Calculated properties

Tl2PdClBr3 (Amm2) by HSE06 => lattice constant a 4.401 Å, lattice constant b 10.41 Å, lattice constant c 10.76 Å, density 5.323 g/cm³, mean distance to the nearest neighbour 2.672 Å, shortest distance between two atoms 2.320 Å
β′-Cu4Ti by r²SCAN => lattice constant a 5.803 Å, lattice constant c 3.658 Å, density 8.145 g/cm³, mean distance to the nearest neighbour 2.575 Å, shortest distance between two atoms 2.570 Å; vs experiment: a = 5.84, c = 3.62 Å (α, D1a, MoNi4 type)
intermetallic FePt2Ni (No. 12) by r²SCAN => lattice constant a 5.452 Å, lattice constant b 5.455 Å, lattice constant c 3.639 Å, density 15.49 g/cm³, mean distance to the nearest neighbour 2.651 Å, mean distance from Ni to its 12 nearest neighbours 2.676 Å; vs experiment: FePt2Ni (ferronickelplatinum, P4/mmm): density 15.39 g/cm³ (calculated from X-ray cell)
manganese palladium tin antimonide (Mn2Pd4SnSb) (No. 166) by r²SCAN => lattice constant a 4.533 Å, lattice constant c 22.22 Å
intermetallic CaLaCo4 (No. 216), Sr incorporated on the Ca sublattice (Sr_Ca), substituted fraction x = 1/4 by GGA-PBEsol => lattice constant a 7.142 Å, mean distance from the doped site to its 16 nearest neighbours 3.034 Å, change in volume per atom 1.607 %
Cu2HgO4Si (No. 31) by r²SCAN => lattice constant a 6.488 Å, lattice constant b 5.173 Å, lattice constant c 5.721 Å, density 7.261 g/cm³, mean distance to the nearest neighbour 1.805 Å, mean distance from Hg to its 3 nearest neighbours 2.359 Å
calcium rhodium gallium germanide (CaRh2GaGe) (No. 129) by r²SCAN => lattice constant a 4.169 Å, lattice constant c 10.25 Å, density 7.235 g/cm³, mean distance to the nearest neighbour 2.605 Å, shortest distance between two atoms 2.442 Å
C14 Laves phase Ag2K by r²SCAN => lattice constant a 5.802 Å, lattice constant c 9.913 Å
N2OTi2 (No. 36) by HSE06 => lattice constant a 10.01 Å, lattice constant b 5.985 Å, lattice constant c 5.406 Å, density 2.865 g/cm³, mean distance to the nearest neighbour 1.839 Å, shortest distance between two atoms 1.805 Å
barium magnesium oxide (BaMg2O3) (No. 71), Br incorporated on the O sublattice (Br_O) (6-fold site), 3.7% Br doping by r²SCAN => lattice constant a 3.611 Å, lattice constant b 4.210 Å, lattice constant c 10.81 Å, mean distance from the doped site to its 2 nearest neighbours 2.428 Å, change in volume per atom 3.526 %
intermetallic Co7Rh (No. 44) by GGA-PBEsol => lattice constant a 2.511 Å, lattice constant b 16.07 Å, lattice constant c 4.316 Å, density 9.828 g/cm³, mean distance to the nearest neighbour 2.439 Å, mean distance from Rh to its 12 nearest neighbours 2.512 Å
CuBC4N4 (P-43m), Ga substituting for B, 1 in 4 by r²SCAN => lattice constant a 5.486 Å, mean distance from the doped site to its 4 nearest neighbours 1.943 Å, change in volume per atom 5.642 %
AuCu2S4Sb (No. 121), Cd incorporated on the Au sublattice (Cd_Au), substituted fraction x = 1/4 by r²SCAN => lattice constant a 5.549 Å, lattice constant c 10.88 Å, mean distance from the doped site to its 4 nearest neighbours 2.550 Å, change in volume per atom 1.501 %
Ag3SbTe4 (No. 12) by r²SCAN => lattice constant a 11.76 Å, lattice constant b 8.444 Å, lattice constant c 4.335 Å
cadmium tin oxide (CdSnO3) (No. 161) by HSE06 => lattice constant a 5.515 Å, lattice constant c 14.06 Å
ZrFe2Si (Fm-3m) by r²SCAN => lattice constant a 5.891 Å